Calculated properties

A (100) slab of InGaPSb (space group No. 25) (10.5 Å slab) was studied in rev-vdW-DF2, where its electron affinity equals 4.1 eV. A neutral nickel antisite on the silicon site (9-fold site) in HfNi6Si4 (space group No. 187) (33-atom supercell, referenced to the pure elements) was studied in r2SCAN+rVV10 (remark: doubtful: it includes the strain energy of another functional's geometry), where its formation energy equals 3.1 eV. Within HSE12s+SOC, a (110) film of La3AuZn2 (about 8 Å thick, with Cu for the outermost Au) is found to have a calculated band gap of 0.0 eV. The (100) surface of Li2EuGeS4 (space group I-42m) (16.2 Å film) was studied in r²SCAN, where its ionization energy equals 4.5 eV. Within GGA-PBEsol, a (001) slab of LaO3 (space group No. 63) (6.2 Å slab) is found to have a density of states within about 0.2 eV of the Fermi level of 0.522 states/eV per atom. A sheet of Na2H6PtO6 (space group No. 147) (1-layer slab) was studied in vdW-DF-cx, where its ionization energy equals 5.0 eV. Within HSE06, neutral oxygen in an interstitial position in LiYS2 (space group No. 141) (cell size N_atoms = 32) is found to have a calculated widest gap near the Fermi level of 3.067 eV and a calculated gap between filled and empty levels of 3.067 eV. Au2Al2STe3 (space group P1) was studied in EV93, where its hole mass (harmonic mean over directions) equals 1.019 m_e. A (010) slab of Cs4PtO4 (space group No. 12) (9.9 Å slab) was studied in GGA-PBEsol, where its density of states within about 0.2 eV of the Fermi level equals 1.222 states/eV per atom. NiCu (space group No. 166) was studied in r²SCAN, where its volume equals 11 Å³/atom. Within r²SCAN, a (110) slab of rock salt PbTe (space group No. 225) (11.4 Å slab) is found to have an ionization energy of 4.7 eV. Experimentally, PbTe (Fm-3m) has an ionisation energy of 5 eV (photoemission threshold). A sheet of HfVS2TeSe was studied in rVV10, where its density of states within about 0.4 eV of the Fermi level equals 0.557 states/eV per atom, its spin polarisation near the Fermi level equals 69.79 % and its largest spin moment on one atom equals 1.270 μB. Within GGA-PBEsol, LaSc2Ga2 (space group No. 139) is found to have an elastic constant C33 of 127.2 GPa, an elastic constant C44 of 44.80 GPa, a Poisson's ratio (Hill average) of 0.269, a longitudinal speed of sound in a polycrystal of 4.736 km/s, a transverse speed of sound in a polycrystal of 2.662 km/s and an elastic Debye temperature of 308.5 K. Cl substituting for I in Rb3OI (space group Pm-3m) (1 in 7) was studied in r²SCAN, where its lattice constant a equals 5.555 Å, its mean distance from the doped site to its 12 nearest neighbours equals 3.859 Å and its change in volume per atom equals -1.117 %. A palladium substitutional on rhodium in Zr2NbRh (space group No. 123) (substituted fraction x = 1/8) was studied in r2SCAN+rVV10, where its substitution energy equals 0.2 eV. A (100) slab of BaPd2Sn2 (space group No. 129) (9.5 Å slab) was studied in HISS+SOC, where its calculated band gap equals 0.0 eV. Within HSE06, Se substituting for Br (1-fold site) in Rb2TeBr6 (space group I4/m) (1 in 24) (remark: doubtful: it includes the strain energy of another functional's geometry) is found to have a substitution energy of 2.1 eV. Within LDA, a (010) slab of Rb2Cu2ZrS4 (space group No. 12) (5.7 Å slab) (remark: doubtful: it includes the strain energy of another functional's geometry) is found to have a surface energy of 0.7 J/m2. Within HSE06, InGaLu2O6 (space group C2/m) is found to have an energy of mixing from GaLuO3 and InLuO3 in the Cmcm structure of 12.29 meV/atom. Within r2SCAN+rVV10, I substituting for S in HfSnS2Te2 (space group P-3m1) (1 in 8) is found to have a density of states within about 0.4 eV of the Fermi level of 0.279 states/eV per atom. Within vdW-DF2, ScPtGa (space group No. 187) is found to have a density of states within about 0.4 eV of the Fermi level of 0.625 states/eV per atom. Co16Ga15Ni (space group Fm-3m) was studied in PBEsol+DMFT, where its largest lasting moment of a d shell in the paramagnet equals 0.285 μB and its largest instantaneous moment of a d shell equals 1.381 μB. Within OFR2, the (110) surface of Ru2CoNi2Al5 (space group P4mm) (8.3 Å film) (remark: doubtful: it includes the strain energy of another functional's geometry) is found to have a surface energy of 2.1 J/m2. Within GGA-PBEsol, a lutetium substitutional on gold in A15 V3Au (substituted fraction x = 1/8) is found to have a substitution energy of 2.1 eV. Cu3Au5In (space group No. 44) was studied in GGA-PBEsol, where its bulk modulus equals 153 GPa. Within GGA-PBEsol, the (110) surface of SrCa2Au (space group P4mm) (5.3 Å film) is found to have a surface energy of 0.5 J/m2. Within r²SCAN, a phosphorus substitutional on tellurium in a sheet of MoSeTe (substituted fraction x = 1/12) is found to have a lattice constant a of 3.421 Å, a lattice constant b of 5.928 Å, a height between the outermost atoms of 3.772 Å, a mean distance from the doped site to its 3 nearest neighbours of 2.382 Å and a change in area per atom of -0.461 %. K2CoV2O7 (space group P-421m) was studied in r2SCAN+rVV10, where its largest spin moment on one atom equals 2.505 μB. The (110) surface of YSc2Ir3 (space group P4/mmm) (6.8 Å film) was studied in PET-OMat-S (machine-learned potential), where its surface energy equals 1.6 J/m2. Within HISS, the (10-10) surface of Ti2Si (space group P63/mmc) (15.2 Å film) (remark: doubtful: it includes the strain energy of another functional's geometry) is found to have a surface energy of 2.7 J/m2. A (10-10) slab of C14 ZrV2 (13.4 Å slab) was studied in GGA-PBEsol, where its surface energy equals 2.2 J/m2. Within r2SCAN+D3(BJ), SnPtO4 (space group C2/m) is found to have a hole mass (harmonic mean over directions) of 2.565 m_e.